crystal  symmetry  functional  calculated onset–gap separation (E_onset − E_gap) [eV]  direct absorption edge (α = 10 μm⁻¹) [eV]  coefficient of direct absorption for 589 nm light [per μm]  theoretical maximum power conversion efficiency of a 0.5 μm thick solar cell from direct absorption [%]
orthorhombic LiBiMgO₄ (lithium bismuth magnesium oxide)  Imma, no. 74  r²SCAN shifted to the HSE06 gap  0.12  3.64  0.00  7.3
monoclinic KWCl₆ (potassium tungsten chloride)  C2/c, no. 15  r²SCAN+U+rVV10 shifted to the HSE06 gap  0.84  2.51  0.16  15.4
K3AgNp2S6  C2/m  r²SCAN+rVV10 shifted to the HSE06 gap  0.01  2.19  0.00  19.1
monoclinic C₃H₃NO₂S₂  P2₁/c, no. 14  r²SCAN+rVV10 shifted to the HSE06 gap  0.12  3.22  0.00  2.8
tetragonal SnSe (tin selenide)  I4mm, no. 107  r²SCAN+rVV10 shifted to the HSE06 gap  0.01  0.36  82  4.2
trigonal HgPdCl₆ (mercury palladium chloride)  P3̄1c, no. 163  r²SCAN+rVV10 shifted to the HSE06 gap  0.10  2.94  0.00  14.2
monoclinic Tl₂TiI₄Cl₂  C2/m, no. 12  r²SCAN+rVV10 shifted to the HSE06 gap  0.31  2.24  2.0  18.4
monoclinic K₃In₄Br₈ (potassium indium bromide)  C2/m, no. 12  r²SCAN+rVV10 shifted to the HSE06 gap  0.08  0.95  0.76  7.7
triclinic Ba₄Co₃NbO₁₂ (barium cobalt niobium oxide)  P1, no. 1  r²SCAN+U shifted to the HSE06 gap  0.02  3.18  0.00  10.7
TeBr2  P1  r²SCAN shifted to the HSE06 gap + spin-orbit coupling  0.03  1.86  21  29.5
triclinic ZnInGaTeSe₃  P1, no. 1  r²SCAN+rVV10 shifted to the HSE06 gap  0.15  2.95  0.83  19.3
orthorhombic RbAgPuSe₃ (rubidium silver plutonium selenide)  Cmcm, no. 63  r²SCAN+rVV10 shifted to the HSE06 gap  0.33  1.51  25  22.2